Simulation summary

1. Cd2Zn2SeS3 in P1: r²SCAN calculated E_g 1.62 eV
2. TiPtS2Se2 in P-3m1: r2SCAN+rVV10 mean density of states in a window of roughly ±0.2 eV centred on E_F 0.138 states/eV per atom